DFT results

compound & symmetry & functional & result \\
\hline
ordered Mg$_{0.5}$Zn$_{0.5}$Au & #119 & r2SCAN & density of electronic states at ε$_{F}$ 0.19 per eV per atom \\
KPd2O3 & R-3m & r2SCAN shifted to the HSE06 gap & n(E ⊥ c) at 589 nm 2.80; refractive index at 589 nm for light polarized along c 2.06 \\
TiTaMn & #74 & r2SCAN & 3d orbital population per Ti atom (occupied states) 2.8; mean energy of the filled titanium 3d states measured from the Fermi level -1.27 eV; 5d orbital population per Ta atom (occupied states) 4.2; mean energy of the filled tantalum 5d states measured from the Fermi level -2.10 eV; 3d orbital population per Mn atom (occupied states) 5.9; mean energy of the filled manganese 3d states measured from the Fermi level -1.87 eV \\
Ti$_{5}$Si$_{3}$N & #193 & r2SCAN & average atomic basin volume of titanium from Bader analysis 9.9 Å^3; average atomic basin volume of silicon from Bader analysis 20.7 Å^3; average atomic basin volume of nitrogen from Bader analysis 10.8 Å^3 \\